With PET-OMat-S (machine-learned potential), we obtain for trigonal SrPb₂Te₃ (space group P3̄m1) a C44 of 30.70 GPa, a νH of 0.273, a longitudinal sound speed in the polycrystalline material of 3.072 km/s, a transverse sound velocity vt of the polycrystalline aggregate of 1.718 km/s and a θD from the mean sound velocity of 171.7 K.